Relaxed structures from a DFT study of Sc on Sn's site in SnO2 (P42/mnm)

They can include metastable forms and reference structures, such as a clean host or a free molecule. Learned potentials proposed many of the starting structures, and made any amorphous part.

A periodic cell (O80ScSn39, net moment 1 μB), relaxed in HSE06:
120
Lattice="9.5191 -4.7596 -6.4013 -4.7596 -9.5191 6.4013 -9.5191 4.7596 -6.4013" pbc="T T T"
O 0.935 -0.932 -11.16
O 1.468 -3.312 -9.588
O -1.461 -1.432 -9.615
O -3.293 1.456 -9.62
Sn 0.085 -0.085 -9.546
O -3.849 -5.67 -8.001
O 3.856 -3.851 -7.994
O -0.912 -3.819 -8.003
Sn -2.379 -2.374 -8.002
Sn 2.409 -2.408 -7.99
O -3.835 -0.919 -8.005
O -5.673 0.919 -8.004
O 0.955 -0.951 -7.946
O -3.308 -8.034 -6.379
O -1.449 -6.198 -6.406
O 3.302 -6.223 -6.399
Sn -4.757 -4.755 -6.397
Sn 0.004 -4.754 -6.4
Sn 4.769 -4.774 -6.395
O -3.301 -3.297 -6.4
O 1.476 -3.316 -6.393
O 6.231 -3.305 -6.379
O -6.218 -1.457 -6.402
O -1.458 -1.455 -6.401
Sn -4.759 -0.001 -6.401
O -8.061 1.461 -6.402
O -3.295 1.453 -6.411
O -5.707 -8.571 -4.763
O -0.913 -8.605 -4.794
O 3.831 -8.596 -4.802
Sn 7.139 -7.155 -4.814
Sn -2.366 -7.138 -4.813
Sn 2.372 -7.143 -4.802
Sn -7.232 -7.044 -4.802
O -3.836 -5.675 -4.797
O 0.914 -5.691 -4.8
O 5.684 -5.689 -4.794
O -5.693 -3.839 -4.801
O -0.916 -3.834 -4.799
O 3.851 -3.836 -4.804
Sn -7.144 -2.375 -4.801
Sn -2.376 -2.38 -4.796
Sn 2.383 -2.378 -4.798
O -8.599 -0.921 -4.8
O -3.837 -0.923 -4.804
O 0.924 -0.92 -4.801
O -5.681 0.92 -4.801
Sn -7.141 2.38 -4.793
O -1.444 -10.989 -3.187
Sn 0.014 -9.535 -3.198
Sn 4.751 -9.511 -3.2
O -3.331 -8.055 -3.215
O 1.459 -8.067 -3.197
O 6.221 -8.057 -3.2
O -6.216 -6.223 -3.219
O -1.466 -6.218 -3.202
O 3.298 -6.221 -3.202
Sn 0.002 -4.76 -3.201
Sn 4.755 -4.766 -3.204
Sn -9.55 -4.728 -3.187
Sn -4.754 -4.749 -3.203
O -8.073 -3.291 -3.199
O -3.301 -3.295 -3.193
O 1.483 -3.332 -3.212
O -10.982 -1.453 -3.187
O -6.216 -1.46 -3.2
O -1.461 -1.458 -3.203
Sn -9.518 -0.004 -3.195
Sn -4.753 -0.005 -3.203
O -3.312 1.465 -3.205
O 0.957 -0.955 -1.674
Sn 2.407 -11.925 -1.603
O 0.932 -10.445 -1.585
O -5.661 -8.618 -1.611
O -0.938 -8.595 -1.618
O 3.834 -8.594 -1.594
Sn -7.128 -7.151 -1.608
Sn -2.392 -7.13 -1.604
Sn 2.377 -7.138 -1.6
O -8.595 -5.681 -1.611
O -3.852 -5.686 -1.606
O 0.918 -5.684 -1.6
O -10.455 -3.833 -1.584
O -5.694 -3.845 -1.607
O -0.917 -3.835 -1.602
Sn -11.92 -2.375 -1.584
Sn -7.141 -2.379 -1.599
Sn -2.37 -2.369 -1.588
Sn 2.388 -2.389 -1.612
O -8.592 -0.918 -1.597
O -3.835 -0.921 -1.599
Sc 0.088 -0.087 -0.082
O -1.444 -10.983 0.005
O 3.305 -10.985 0.021
Sn -4.761 -9.514 0.018
Sn -0.026 -9.491 -0.015
O -3.304 -8.053 -0.001
O 1.448 -8.053 -0.001
O -10.979 -6.221 0
O -6.216 -6.226 -0.009
O -1.463 -6.211 -0.004
Sn -9.519 -4.769 0
Sn -4.769 -4.76 -0.003
Sn 0.002 -4.756 0
O -8.063 -3.306 -0.002
O -3.315 -3.318 -0.007
O -1.479 -1.459 0.021
O 0.885 -10.383 1.601
O -5.684 -8.591 1.598
O -0.939 -8.579 1.598
Sn -7.14 -7.141 1.599
Sn -2.388 -7.122 1.605
O -8.594 -5.687 1.595
O -3.846 -5.674 1.602
O -0.919 -3.844 1.606
O -1.432 -10.99 3.191
Sn -4.764 -9.511 3.204
O -3.301 -8.05 3.2
O -6.228 -6.204 3.195
O -5.679 -8.599 4.775

A periodic cell (O80ScSn39, charge +1, net moment 2 μB), relaxed in HSE06:
120
Lattice="9.5191 -4.7596 -6.4013 -4.7596 -9.5191 6.4013 -9.5191 4.7596 -6.4013" pbc="T T T"
O 0.964 -0.955 -11.286
O 1.455 -3.283 -9.602
O -1.463 -1.433 -9.602
Sc 0.193 -0.189 -9.602
O -3.277 1.458 -9.602
O -3.86 -5.671 -7.996
O -0.911 -3.831 -7.998
O 3.865 -3.847 -8.001
Sn -2.371 -2.388 -8.016
Sn 2.41 -2.408 -7.985
O -3.818 -0.925 -8.004
O -5.644 0.915 -8.007
O 0.964 -0.955 -7.918
O -3.343 -8.044 -6.38
O -1.475 -6.208 -6.392
O 3.304 -6.221 -6.399
Sn 0.003 -4.762 -6.398
Sn 4.771 -4.778 -6.398
Sn -4.763 -4.74 -6.396
O -3.292 -3.291 -6.403
O 1.486 -3.326 -6.385
O 6.234 -3.305 -6.378
O -6.216 -1.462 -6.403
O -1.454 -1.426 -6.419
Sn -4.748 -0.018 -6.405
O -8.033 1.433 -6.418
O -3.285 1.454 -6.425
Sn 0.08 -0.073 -6.334
O -5.69 -8.584 -4.815
O -0.94 -8.596 -4.786
O 3.824 -8.599 -4.807
Sn -2.386 -7.125 -4.784
Sn 2.37 -7.139 -4.8
Sn 7.148 -7.147 -4.787
Sn -7.23 -7.042 -4.798
O -3.851 -5.672 -4.799
O 0.913 -5.688 -4.799
O 5.701 -5.684 -4.799
O -5.697 -3.837 -4.796
O -0.906 -3.818 -4.804
O 3.875 -3.845 -4.796
Sn -7.146 -2.371 -4.801
Sn -2.369 -2.376 -4.803
Sn 2.414 -2.406 -4.791
O -8.599 -0.915 -4.801
O -3.821 -0.922 -4.806
O -5.654 0.913 -4.802
Sn -7.109 2.351 -4.818
O 0.958 -0.948 -4.749
O -1.473 -10.973 -3.201
Sn 0.005 -9.532 -3.201
Sn 4.741 -9.511 -3.201
O 1.454 -8.068 -3.201
O 6.211 -8.074 -3.201
O -3.343 -8.035 -3.201
O -6.219 -6.226 -3.201
O -1.461 -6.192 -3.201
O 3.303 -6.225 -3.201
Sn 0.008 -4.751 -3.201
Sn 4.773 -4.785 -3.201
Sn -9.585 -4.689 -3.201
Sn -4.755 -4.742 -3.201
O -8.087 -3.279 -3.201
O -3.296 -3.291 -3.201
O 1.495 -3.331 -3.201
O -6.213 -1.457 -3.201
O -10.99 -1.442 -3.201
O -1.453 -1.45 -3.201
Sn -9.516 0.004 -3.201
Sn -4.741 -0.014 -3.201
O -3.283 1.448 -3.201
O 0.958 -0.948 -1.652
Sn 2.387 -11.905 -1.594
O 0.921 -10.446 -1.591
O -5.69 -8.584 -1.587
O -0.941 -8.596 -1.615
O 3.824 -8.599 -1.595
Sn -2.387 -7.125 -1.617
Sn 2.37 -7.139 -1.601
Sn -7.23 -7.042 -1.604
O -3.851 -5.672 -1.602
O 0.913 -5.688 -1.602
O -8.64 -5.618 -1.613
O -10.486 -3.813 -1.582
O -5.697 -3.837 -1.606
O -0.906 -3.818 -1.598
Sn -7.146 -2.371 -1.601
Sn -2.369 -2.376 -1.598
Sn 2.414 -2.406 -1.61
Sn -11.924 -2.348 -1.595
O -8.599 -0.915 -1.6
O -3.821 -0.922 -1.596
Sn 0.08 -0.073 -0.067
O -1.434 -10.99 0.014
O 3.3 -10.981 0.022
Sn -0.026 -9.491 -0.014
O 1.444 -8.052 0.001
O -3.343 -8.044 -0.021
O -10.953 -6.23 -0.014
O -6.219 -6.221 -0.022
O -1.475 -6.208 -0.009
Sn 0.003 -4.762 -0.004
Sn -9.545 -4.731 0.014
Sn -4.763 -4.74 -0.005
O -8.075 -3.293 -0.001
O -3.292 -3.291 0.001
O -1.454 -1.426 0.017
O 0.88 -10.378 1.613
O -5.665 -8.608 1.588
O -0.967 -8.573 1.582
Sn -7.132 -7.146 1.594
Sn -2.405 -7.108 1.595
O -8.599 -5.687 1.591
O -3.86 -5.671 1.595
O -0.911 -3.831 1.597
O -1.432 -10.984 3.201
Sn -4.763 -9.506 3.201
O -3.314 -8.042 3.201
O -6.216 -6.228 3.201
O -5.665 -8.608 4.813

A periodic cell (O80ScSn39, net moment 1 μB), relaxed in HSE06:
120
Lattice="9.5191 -4.7596 -6.4013 -4.7596 -9.5191 6.4013 -9.5191 4.7596 -6.4013" pbc="T T T"
O 0.958 -0.954 -11.278
Sc 0.089 -0.086 -9.686
O 1.46 -3.297 -9.604
O -1.477 -1.458 -9.582
O -3.286 1.456 -9.581
O -3.844 -5.672 -8.002
O -0.918 -3.843 -7.997
O 3.84 -3.838 -8.003
Sn -2.379 -2.393 -8.016
Sn 2.38 -2.378 -7.995
O -3.834 -0.927 -7.996
O 0.936 -0.93 -7.961
O -5.666 0.926 -8.006
Sn -4.762 -9.51 -6.4
O -3.299 -8.048 -6.403
O -1.461 -6.211 -6.389
O 3.305 -6.217 -6.402
Sn -4.766 -4.75 -6.402
Sn 0.002 -4.762 -6.397
Sn 4.767 -4.762 -6.405
O -3.296 -3.295 -6.402
O 1.47 -3.311 -6.389
O 6.209 -3.293 -6.407
O -6.219 -1.46 -6.404
O -1.459 -1.43 -6.416
Sn -4.763 -0.005 -6.406
O -8.035 1.429 -6.414
O -3.292 1.458 -6.421
Sn 0.087 -0.083 -6.346
O -5.677 -8.597 -4.828
O -0.934 -8.591 -4.786
O 3.827 -8.603 -4.809
Sn -7.11 -7.163 -4.805
Sn -2.4 -7.133 -4.786
Sn 2.379 -7.137 -4.801
Sn 7.151 -7.127 -4.79
O -3.848 -5.669 -4.802
O 0.928 -5.676 -4.799
O 5.685 -5.678 -4.801
O -5.683 -3.833 -4.796
O -0.911 -3.817 -4.804
O 3.857 -3.849 -4.795
Sn -7.14 -2.377 -4.802
Sn -2.377 -2.372 -4.803
Sn 2.411 -2.406 -4.791
O -8.599 -0.923 -4.802
O -3.833 -0.917 -4.806
O -5.671 0.921 -4.805
Sn -7.13 2.373 -4.814
O 0.957 -0.949 -4.747
O -1.459 -10.979 -3.202
Sn 0.002 -9.526 -3.202
Sn 4.751 -9.517 -3.205
O 1.457 -8.064 -3.204
O 6.206 -8.075 -3.209
O -3.306 -8.032 -3.179
O -6.213 -6.224 -3.181
O -1.447 -6.196 -3.206
O 3.304 -6.221 -3.2
Sn -4.755 -4.753 -3.198
Sn 0.006 -4.752 -3.201
Sn 4.771 -4.772 -3.196
Sn -9.544 -4.73 -3.217
O -8.07 -3.291 -3.203
O -3.299 -3.295 -3.201
O 1.478 -3.315 -3.194
O -6.217 -1.455 -3.202
O -1.457 -1.453 -3.202
O -10.981 -1.45 -3.206
Sn -9.516 0.005 -3.202
Sn -4.757 0.001 -3.202
O -3.293 1.455 -3.212
Sn 2.381 -11.898 -1.603
O 0.927 -10.445 -1.607
O -5.705 -8.569 -1.564
O -0.912 -8.603 -1.595
O 3.832 -8.594 -1.603
Sn -2.364 -7.137 -1.614
Sn 2.373 -7.141 -1.602
Sn -7.23 -7.042 -1.603
O -3.834 -5.673 -1.598
O 0.916 -5.69 -1.601
O -8.632 -5.621 -1.601
O -10.456 -3.818 -1.604
O -5.691 -3.837 -1.602
O -0.914 -3.832 -1.6
Sn -11.905 -2.361 -1.596
Sn -7.142 -2.373 -1.601
Sn -2.375 -2.378 -1.597
Sn 2.384 -2.376 -1.599
O -8.597 -0.919 -1.601
O -3.835 -0.922 -1.605
O 0.926 -0.919 -1.601
O -1.442 -10.988 0.012
O 3.293 -10.961 -0.007
Sn 0.016 -9.533 0.001
O -3.329 -8.053 -0.016
O 1.461 -8.065 0.002
O -10.949 -6.228 -0.011
O -6.215 -6.221 -0.019
O -1.465 -6.216 -0.003
Sn 0.003 -4.759 -0.002
Sn -9.548 -4.726 0.012
Sn -4.753 -4.748 -0.004
O -8.072 -3.289 0
O -3.3 -3.294 0.006
O -1.46 -1.457 -0.004
O 0.934 -10.443 1.614
O -5.659 -8.616 1.588
O -0.936 -8.593 1.582
Sn -7.127 -7.149 1.591
Sn -2.39 -7.129 1.596
O -8.593 -5.68 1.588
O -3.851 -5.685 1.594
O -0.915 -3.834 1.598
O -1.442 -10.981 3.205
Sn -4.759 -9.512 3.218
O -3.303 -8.052 3.198
O -6.214 -6.224 3.191
O -5.683 -8.59 4.797

A periodic cell (O80ScSn39, charge -1), relaxed in HSE06:
120
Lattice="9.5191 -4.7596 -6.4013 -4.7596 -9.5191 6.4013 -9.5191 4.7596 -6.4013" pbc="T T T"
O 0.934 -0.935 -11.165
O 1.468 -3.32 -9.593
O -1.467 -1.462 -9.598
Sn 0.001 -0.001 -9.62
O -3.319 1.469 -9.592
O -3.833 -5.672 -8.006
O -0.92 -3.833 -8.003
O 3.833 -3.839 -7.997
Sn -2.384 -2.377 -8.006
Sn 2.378 -2.377 -8.002
O -3.848 -0.919 -7.999
O 0.922 -0.922 -7.999
O -5.695 0.926 -8.002
O -3.271 -8.037 -6.402
O -1.437 -6.201 -6.402
O 3.303 -6.218 -6.402
Sn -4.759 -4.765 -6.402
Sn 0.002 -4.755 -6.402
Sn 4.767 -4.758 -6.402
O -3.303 -3.301 -6.402
O 1.458 -3.3 -6.402
O 6.214 -3.297 -6.402
O -6.221 -1.456 -6.402
O -1.463 -1.458 -6.402
Sn -4.772 0.012 -6.402
Sn 0.001 -0.001 -6.402
O -8.059 1.451 -6.402
O -3.304 1.459 -6.402
O -5.691 -8.585 -4.764
O -0.908 -8.599 -4.795
O 3.834 -8.599 -4.802
Sn -7.118 -7.158 -4.796
Sn -2.381 -7.147 -4.813
Sn 2.381 -7.14 -4.803
Sn 7.143 -7.133 -4.813
O -3.833 -5.672 -4.797
O 0.928 -5.681 -4.802
O 5.67 -5.681 -4.795
O -5.678 -3.832 -4.802
O -0.92 -3.833 -4.801
O 3.833 -3.839 -4.807
Sn -7.138 -2.38 -4.801
Sn -2.384 -2.377 -4.798
Sn 2.378 -2.377 -4.801
O -8.599 -0.928 -4.802
O -3.848 -0.919 -4.805
O 0.922 -0.922 -4.805
O -5.696 0.926 -4.802
Sn -7.159 2.398 -4.796
O -1.438 -10.99 -3.191
Sn 0.01 -9.529 -3.199
Sn 4.761 -9.518 -3.203
O -3.29 -8.058 -3.196
O 1.462 -8.063 -3.201
O 6.215 -8.06 -3.208
O -6.225 -6.201 -3.191
O -1.453 -6.22 -3.208
O 3.3 -6.217 -3.201
Sn -9.509 -4.769 -3.203
Sn -4.758 -4.759 -3.199
Sn 0.001 -4.761 -3.203
Sn 4.752 -4.751 -3.199
O -8.057 -3.303 -3.202
O -3.304 -3.3 -3.195
O 1.468 -3.32 -3.211
O -10.972 -1.461 -3.195
O -6.219 -1.457 -3.202
O -1.467 -1.462 -3.206
Sn -9.519 -0.002 -3.199
Sn -4.767 0.009 -3.203
Sn 0.001 -0.001 -3.184
O -3.319 1.469 -3.211
Sn 2.402 -11.918 -1.606
O 0.939 -10.446 -1.601
O -5.679 -8.599 -1.598
O -0.909 -8.601 -1.598
O 3.842 -8.592 -1.6
Sn -7.135 -7.143 -1.601
Sn -2.373 -7.143 -1.604
Sn 2.381 -7.14 -1.601
O -8.59 -5.681 -1.596
O -3.837 -5.688 -1.602
O 0.92 -5.688 -1.6
O -10.427 -3.84 -1.607
O -5.685 -3.84 -1.6
O -0.924 -3.848 -1.605
Sn -11.9 -2.387 -1.589
Sn -7.138 -2.38 -1.6
Sn -2.376 -2.374 -1.589
Sn 2.361 -2.362 -1.606
O -8.591 -0.921 -1.6
O -3.849 -0.921 -1.607
O 0.934 -0.935 -1.639
O -1.453 -10.979 -0.001
O 3.302 -10.971 0
Sn 0.015 -9.532 -0.001
O -3.294 -8.063 0
O 1.464 -8.065 0
O -10.971 -6.223 -0.001
O -6.215 -6.22 -0.001
O -1.454 -6.22 -0.001
Sn -9.524 -4.762 -0.001
Sn -4.759 -4.766 -0.001
Sn 0.001 -4.755 -0.001
O -8.06 -3.302 0
O -3.32 -3.319 0
O -1.486 -1.483 -0.001
Sc 0.001 -0.001 -0.001
O 0.939 -10.447 1.6
O -5.679 -8.599 1.596
O -0.909 -8.601 1.597
Sn -7.135 -7.143 1.6
Sn -2.373 -7.143 1.603
O -8.59 -5.681 1.595
O -3.837 -5.688 1.601
O -0.924 -3.848 1.604
O -1.438 -10.989 3.19
O -3.29 -8.058 3.195
O -6.225 -6.201 3.19
O -5.691 -8.585 4.763
